Calculated properties

When the Bi_Ge–V_Ge center in Ge (net spin 1 μB at charge 0 and 2 μB at charge -1) is calculated with hybrid DFT (HSE06) (remark: the spin is unsure; depends on the cell's size; such energies were too low in their lab check), the vertical luminescence energy for conduction-band electron capture, initial defect charge 0 is 0.60 eV, the optical ionization energy (vertical) for electron detrapping from charge -1 is 0.63 eV, the classical (Franck-Condon) emission energy for radiative hole capture at charge -1 is 0.16 eV and the vertical photoionization energy for hole emission from charge state 0 is 0.19 eV. When the gas-phase reaction CH2CCCCH2 → CH2CCCCH + H is calculated with a collision-limit estimate on CCSD(T)//PBE0-D3(BJ) with Lindemann falloff (remark: not checked against measurements), the log10 of the upper-bound rate coefficient in s⁻¹ (300 °C, 100 Pa N2 buffer gas) is -13.6. We ran ωB97X-D3(BJ) on the TS of the ligand exchange Al(CH3)2Cl(g) + SiCl4(g) → Al(CH3)Cl2(g) + SiCl3CH3(g) (singlet path) and found that its magnitude of the imaginary wavenumber is 174 1/cm, its Al–Si bond length (additional bond between the reactants) is 2.93 Å, its Mayer bond order (MBO) of the additional Al–Si bond linking the reactants is 0.12 and its total Hirshfeld charge of the reactant 1 fragment is -0.05 e. When oxygen vacancy in amorphous InGaZnO4 (mean over sites, Fermi level at the conduction band minimum, against ½O2) is calculated with DD-PBE0 (remark: a learned potential made the glass; not checked against measurements; some of its traps are shallow in r2SCAN, and may ionise in a larger cell), the E_f (q = 0) is 3.57 eV. When an O atom (bonded to 1 Ga and 2 Zn; 1.91 Å from the defect) at interstitial H (charge -1; as a hydroxyl; nearest metals Zn at 2.3 Å, In at 2.5 Å, In at 2.8 Å, Zn at 2.8 Å and Ga at 3.1 Å) in amorphous In-Ga-Zn oxide (In:Ga:Zn = 1:1:2) is calculated with DFT (r2SCAN) (remark: not checked against measurements; a learned potential made the glass; it may ionize in a larger cell; metals trap two of the electrons, and in HSE06 such forms are almost never as stable as charge +1; includes a lasting rearrangement of the glass; without the cell's charged background, about 0.2 eV higher per unit of positive charge; with the core hole its sign may differ), the initial-state O 1s core-level binding energy shift relative to the O average in the defect-free film is 0.03 eV and the initial-state O 1s core-level shift (CLS) from the same atom's binding energy in the pristine structure is 0.40 eV. When the reaction [C7H5O2]* + MoO2Cl2 → Cl* + [C7H5O2]MoO2Cl at a full inhibitor layer of benzoic acid (bound by PhCOOH + NH2* → C7H5O2* + NH3; 4.3 per nm²) on amorphous Si3N4 with 4.3×10¹⁴ cm⁻² NH2 and 4.3×10¹⁴ cm⁻² NH (1.16 nm² cell, gas at 10 Pa) is calculated with transition-state theory on HSE06-D3(BJ)//r2SCAN+rVV10 (remark: not checked against measurements; a higher saddle may lie on the way; its edge-sharing tetrahedra may be unusually reactive; one patch of a glass that a learned potential made; the slab has a lower form; with estimated vibrations), the log10 of the net turnover frequency in s⁻¹ at 250 °C, neglecting competing reactions is -23.6, the log10 of the net turnover frequency in s⁻¹ at 400 °C, neglecting competing reactions is -18.4 and the log10 of the net turnover frequency in s⁻¹ at 550 °C, neglecting competing reactions is -15.0. When a C atom (bonded to 3 H and C; 2.5 Å above the adsorbate-free surface's top heavy atom; one of 2 alike) of intact adsorbed AlEt3 on bare alpha-Al2O3 (0001) (coverage 0.73 per nm²) is calculated with r2SCAN+rVV10 (remark: at best metastable, as a reacted form is lower), the min. C-H bond distance is 1.09 Å, the largest bond length d(C–H) is 1.12 Å and the d(C–C) is 1.54 Å. When the vapor-phase ligand metathesis of SiBr4 with Si2H6 giving SiHBr3 and SiH3SiH2Br is calculated with CCSD(T)//ωB97X-D3(BJ) (remark: not checked against measurements; its basis overbinds saddles with such heavy atoms, so the barrier is probably too low), the enthalpy of activation at 298 K (singlet pathway, from separated reactants) is 177.6 kJ mol⁻¹. We ran r2SCAN+rVV10 on a free-standing (111) film of 5 cation layers cut from polar orthorhombic (Pca21) ZrO2 (polar axis c, with 1 H2O taken up on each face and 1 × (H⁺ taken off on the positive face and H⁺ added on the negative face) per 46 Å² cell) (remark: not checked against measurements) and found that its mean cation q_Bader (cation layer 1 from the +P face) is 2.66 e, its mean cation q_Bader (cation layer 2 from the +P face) is 2.68 e, its mean cation q_Bader (cation layer 3 from the +P face) is 2.68 e, its mean cation q_Bader (cation layer 4 from the +P face) is 2.68 e and its mean cation q_Bader (cation layer 5 from the +P face) is 2.67 e. We ran DFT (r2SCAN) on Hf0.5Zr0.5O2:Y (Pca2₁, 12.5% cation-site substitution, 3.12% of O sites vacant for charge balance) ((001) film at -2% biaxial strain, one quasi-random Hf14Zr14Y4O62 cell) (remark: not checked against measurements) and found that its orientationally averaged static dielectric constant, clamped cell is 23.3, its static dielectric constant normal to the film at fixed strain is 27.5, its orientationally averaged ε∞ is 4.72, its κ along the long axis a (static, fixed strain) is 19.8, its ε22^S (static) is 22.7 and its static dielectric constant parallel to the polarization axis c at constant strain is 27.5. When the gas-phase reaction [CaI2]2 → 2 CaI2 is calculated with a collision-limit estimate on ωB97M(2)//PBE0-D3(BJ) (remark: not checked against measurements), the log10 of the upper limit to the high-pressure-limit rate constant (s⁻¹) at 200 °C is -3.9, the log10 of the upper limit to the high-pressure-limit rate constant (s⁻¹) at 300 °C is -0.2 and the log10 of the upper limit to the high-pressure-limit rate constant (s⁻¹) at 400 °C is 2.4. We ran rev-vdW-DF2 on subsurface interstitial Cl under the Al/Ni-terminated NiAl(110) surface (1.4 Cl atoms/nm², most stable site 2.15 to 4.3 Å deep) and found that its Cl z-coordinate relative to the top atoms of the clean slab (positive towards vacuum) is -2.58 Å, its closest chlorine–nickel contact distance is 2.06 Å, its closest chlorine–aluminum contact distance is 2.19 Å and its Cl Bader charge is -1.03 e. We ran HSE06-D3(BJ)//r2SCAN+rVV10 on the reaction Ga(C2H5)3(g) → Ga(C2H5)2* + C2H5* (dissociative adsorption) at the two atoms of one dimer (bare As and bare As) on clean GaAs(001)-(2×4)β2 (the dimer is a top one, 2.55 nm² cell) (remark: not checked against measurements) and found that its reactant adsorption energy (negative if bound) is -1.10 eV and its reaction energy relative to the separated reactants is -1.93 eV. We ran ωB97M-V//ωB97X-D3(BJ) on the gas-phase dissociation BH2Et⁺ → BHEt⁺ + H (remark: not checked against measurements) and found that its E_diss at 0 K is 1.06 eV. We ran DFT (LDA) on wurtzite AlN alloyed with Gd at 33.3% of the cation sites ((0001) film at 0% biaxial strain, one quasi-random Al32Gd16N48 cell, single domain) (remark: the same calculation in r2SCAN+rVV10 missed its lab check) and found that its effective d33 of a film clamped by its substrate, along the film normal is 8.72 pm/V. When gaseous AsH2(OSiMe3) (name: (trimethylsiloxy)arsine) is calculated with ωB97M-V without VV10//ωB97X-D3(BJ) (remark: not checked against measurements), the static electronic polarizability (αxx + αyy + αzz)/3 is 14.4 Å3. When the gas-phase reaction Ga(allyl)Cl2 → GaCl2 + allyl is calculated with r2SCAN-D4//PBE0-D3(BJ) (remark: not checked against measurements), the BDE at 298 K is 214.6 kJ mol⁻¹. We ran ωB97X-D3(BJ) on gaseous Fe(CO)3(SMe2)⁺ (doublet, cation of: tricarbonyl(dimethyl sulfide)iron) (remark: a ground state's spin is unsure) and found that its zero-point vibrational energy (ZPVE) is 2.831 eV. When a random fcc Cu0.917In0.083 alloy is calculated with DFT (r2SCAN), the a-axis lattice constant is 3.660 Å, the average Cu-Cu bond length is 2.574 Å, the average Cu-In bond length, d_avg is 2.664 Å and the average In-In bond length is 2.860 Å. We ran r2SCAN+rVV10 on a top Hf atom (originally bonded to 6 F) carrying 1 hfac (the surface has 1 F fewer) on (100) surface of HfF4 (1.52 nm² cell) and found that its net Bader charge on the Hf atom is 2.90 e, its Σq_Bader over the ligands is -0.62 e, its outward movement of the Hf atom is 0.02 Å, its length of the shortest bond between Hf and a surface atom is 2.03 Å and its number of remaining Hf–surface bonds is 5. We ran r2SCAN+rVV10//rev-vdW-DF2 on W(110) with adsorbed N2H4 (remark: the same calculation in rev-vdW-DF2 missed its lab check) and found that its adsorption energy E_ads (negative = bound) is -2.04 eV and its energy of formation from NH3(g) and H2(g) is 0.01 eV. When cyclo[C(C(C)(CH3))CHCHC(CH)CHCH]* + O* → cyclo[C(C(C)(CH3))CHCHC(C)CHCH]* + OH* on Ru(10-11) is calculated with optB88-vdW//rev-vdW-DF2 (remark: the same calculation in rev-vdW-DF2 missed its lab check), the activation barrier with respect to the separately adsorbed reactants is 1.27 eV. When an O atom (bonded to 3 In and 1 Zn; 2.96 Å from the defect) at an O vacancy holding one H (charge +1; as H on metal; the missing O was bonded to 1 In and 2 Ga; nearest metals Ga at 2.0 Å, In at 2.0 Å, Ga at 2.4 Å, Ga at 3.5 Å and Zn at 3.5 Å) in amorphous InGaZnO_x (In/Ga/Zn molar ratio 2/3/1) is calculated with LAK on r2SCAN geometries (remark: such values missed their lab check; a learned potential made the glass), the ¹⁷O quadrupolar coupling constant C_Q is 1.12 MHz. When the As_Si–N_i center in Si (charge +1, spin 1/2, about C1 symmetry, nucleus: Si with 4 Si at 2.33 to 2.36 Å, 3.72 Å from the atom with the most spin, the higher in isotropic coupling's size of 2 such) is calculated with r2SCAN on HSE06 geometries (remark: this charge is never the stable one), the ∫(ρ↑ − ρ↓) dV over the atom's Voronoi cell is 0.031 electrons.